Computed values

The (001) face of Cs2IrOCl5 (#63) (4.3 Å film) was studied in GGA-PBEsol, where its valence band maximum below the vacuum level equals 6.07 eV.
A neutral O vacancy (site 4 of 5) in Na2UTe2O10 (C2/m) (30-atom cell, from the pure elements) was studied in SevenNet-0 (machine-learned potential), where its formation energy E_f equals 1.45 eV.
The (010) face of CuGe2P3 (#9) (5.7 Å film) was studied in PET-OMAD-S (machine-learned potential), where its E_surf equals 0.86 J m⁻².
The (110) face of Fe3Co2 (#123) (7.9 Å film) was studied in GAM, where its net magnetization equals 2.43 μ_B/atom.
Within optB88-vdW, B2 PdAl (#221) is found to have a DOS within ~0.4 eV of E_F of 0.335 states/eV per atom.
A H_O center (5-fold site) in Ca2ZrO4 (#55) (1 in 16) was studied in r2SCAN+rVV10, where its net magnetic moment of the simulation cell (spin only) equals 1 μ_B and its largest local magnetic moment (spin contribution) equals 0.209 μ_B.
Ru2RhCo3Al6 (#1) was studied in HSE06 hybrid DFT (remark: doubtful: a missing or small moment may come from starting with too little spin, or none), where its DOS within ~0.4 eV of E_F equals 0.181 states/eV per atom.
Within HSE06 hybrid DFT, a V_Sr^× center in Sr2HFCl2 (#115) (24-atom cell) (remark: doubtful) is found to have a largest local magnetic moment (spin contribution) of 0.840 μ_B.
A neutral Ti vacancy in TiPdGe (F-43m) (48-atom cell) was studied in r2SCAN meta-GGA, where its average outward displacement of the defect's nearest neighbors equals -0.098 angstrom and its maximum host-atom displacement equals 0.098 angstrom.
Within SevenNet-0 (machine-learned potential), a neutral Y vacancy (next to 6 Al and 1 Pt) in Y4PtAl3 (Pmm2) (32-atom cell, from the pure elements) is found to have a formation energy E_f of 1.85 eV.
A V_Sb^× center (site 5 of 5) in Ga4Al2AsSb5 (#1) (36-atom cell, from the pure elements) was studied in r2SCAN meta-GGA, where its formation energy E_f equals 3.25 eV.
Within HSE06 hybrid DFT, a V_Te^× center (next to 3 Pb and 3 Sn) in Pb4SnSTe4 (#12) (30-atom cell, from the pure elements) (remark: doubtful: it includes the strain energy of another functional's geometry) is found to have a formation energy E_f of 2.23 eV.
As measured, AgCl (Fm-3m) has an electron affinity of 3 eV. The (110) face of AgCl (#136) (17.5 Å film) was studied in HISS (remark: doubtful: the cells may differ in a second way, such as a distortion that only some of them made, so their differences needn't come from the stated change), where its electron affinity χ equals 4.27 eV.
PdGeSe3 (#12) was studied in HSE06 hybrid DFT, where its calculated maximum bandgap in the neighbourhood of the Fermi energy equals 1.633 eV and its calculated energy separation between the highest filled and lowest empty states equals 1.633 eV.
A Cs_Ba center in BaIrGe (#198) (1 in 8) was studied in optPBE-vdW, where its substitution energy equals 1.94 eV.
Within HSE06 hybrid DFT, an In_Zn center (site 2 of 2) in HgZn2Te3 (#9) (1 in 12) (remark: doubtful: it includes the strain energy of another functional's geometry) is found to have a substitution energy of 1.36 eV.
Within HSE06 hybrid DFT, Si7C5 (Pm) is found to have a DOS within ~0.4 eV of E_F of 0.124 states/eV per atom.
Within GGA-PBEsol, the (001) face of La3Ag3In (#2) (14.6 Å film) is found to have a workfunction of 3.15 eV.
Within PET-OMat-S (machine-learned potential), a Rb_Ba center in CsLi2BaBr5 (#123) (1 in 4) is found to have a substitution energy of 3.32 eV.
A Co_Cr center in Hf2CrN3 (#164) (1 in 8) was studied in SCAN+rVV10, where its DOS within ~0.4 eV of E_F equals 0.236 states/eV per atom, its spin polarization near the Fermi level equals -32.65 %, its net magnetic moment of the simulation cell (spin only) equals 17.2 μ_B and its largest local magnetic moment (spin contribution) equals 2.405 μ_B.
Within r2SCAN+rVV10, a Ni_Pd center in PtPdSi (#62) (1 in 8) is found to have a DOS within ~0.4 eV of E_F of 0.189 states/eV per atom.
Within DFT-LDA, Cs2GeBr6 (Fm-3m) (remark: doubtful: it includes the strain energy of another functional's geometry) is found to have a ΔH_f of -1.43 eV/atom.
Within PBEsol+DMFT, a S_O center (site 3 of 7) in K2Mo2O7 (#2) (1 in 28) is found to have a maximum PM-phase persistent d-shell moment of 0.000 μ_B and a largest instantaneous d-shell magnetic moment of 1.615 μ_B.
Within r2SCAN meta-GGA, the (100) face of Fe2Co3Ni2 (#12) (3.8 Å film) is found to have a calculated E_gap of 0.00 eV.